First-principles data

PBE gives Mn-site Li in Co4GaMn2Tl [R-3m, no. 166] (1/8 substitution) a total magnetic moment per cell of 31.53 μ_B and a largest atomic spin magnetic moment of 2.807 μ_B. r²SCANh gives Br substituting for S (next to 3 Ti) in TiSnS4 [P-3m1] (under -1.2% of biaxial strain in the (0001) plane, 1 in 16) (remark: doubtful) a total magnetic moment per cell of 0.500 μ_B and a largest atomic spin magnetic moment of 0.125 μ_B.